DFT results

Within GGA-PBEsol, a (001) slab of Ag₅AuY₆ (P2/m) (film 7.6 angstroms in thickness) is found to have a surface energy of 1.16 J/m2. Ga substituting for Ge in ZrGe (Pnma) (1 in 16) was studied in LDA (remark: doubtful: it includes the strain energy of another functional's geometry), where its substitution energy equals 0.13 eV.